| formula | space group | system | method | remark | result |
|---|---|---|---|---|---|
| AuSr2 | I4/mcm | neutral vacancy on the Au sublattice (V_Au), supercell size: 24 atoms, chemical potential limit: Au-rich | HSE | doubtful: it includes the strain energy of another functional's geometry | defect formation energy 1.64 eV |
| Rh2Sr3Zn | R-3c | neutral Sr self-interstitial (Sr_i), supercell size: 24 atoms | HSE | doubtful: the average over energy may be far from the value at the Fermi level itself, and can even change the other way | density of electronic states g(E) within roughly 0.4 eV on either side of the Fermi level 0.388 states/eV per atom |
| BaSrTe2 | P4/mmm | (110) slab, thickness t = 17.0 Å | HSE | - | E_vac − E_CBM 2.37 eV |
| RbZn4As3 | P4/mmm | neutral As vacancy (8-fold site), 32-atom cell | r²SCAN | - | calculated HOMO-LUMO energy gap ΔEHL 0.000 eV |
| F6OsZn | R-3 | Ta at the Os position (Ta_Os), on 1 of 4 sublattice sites | r²SCAN | - | density of electronic states g(E) within roughly 0.4 eV on either side of the Fermi level 0.198 states/eV per atom; near-EF spin polarization -97.57 %; total magnetization of the cell 5 μB; highest spin moment of any atom 1.015 μB |
| IrNb4Ru5 | P-1 | - | r²SCAN | - | formation energy per atom -0.30 eV atom⁻¹ |
| Hf2Ir | Fd-3m | Nb at the Hf position (Nb_Hf) (6-fold site), on 1 of 16 sublattice sites | r²SCAN | - | lattice constant a 12.31 Å; avg. dopant–NN distance (6 neighbors) 2.720 Å; relative change in volume per atom -0.778 % |
| MgCd2STe2 | P3m1 | - | SG4 | - | directionally averaged hole effective mass (harmonic mean) 0.236 m_0 |
| Ga5PtSc3 | P-62m | (10-10) slab, thickness t = 5.7 Å | r2SCAN+SOC | - | calculated bandgap energy 0.00 eV |
| AlInPSb | Cc | (010) slab, thickness t = 8.5 Å | r²SCAN | - | E_vac − E_CBM 3.87 eV |
| Ga2SeTe | Pnma | two-dimensional crystal, 1-layer-thick film | PBEsol+D3 | - | ionization potential (IP) 5.56 eV |
| monoclinic HfO2 | P2_1/c | In at the Hf position (In_Hf), on 1 of 8 sublattice sites | GGA-PBEsol | doubtful | total magnetization of the cell 0.301 μB; highest spin moment of any atom 0.050 μB |